α-cristobalite SiO$_2$(101) with a single-silanol density of 4.9 nm⁻², band of the C-C stretch of CH3 bonded to C (one mode per cell) at the reacting site after the step O-SiMe3* + ZnEt2 → O-ZnEt* + SiMe3Et (earlier: SiMe3(NMe2) binds at O-H and loses NMe2 as HNMe2), 1.6 nm² surface cell by PBEsol (remark: not checked against measurements; the product may have lower forms) -> surface-normal component of the infrared intensity per cell 0.1 km/mol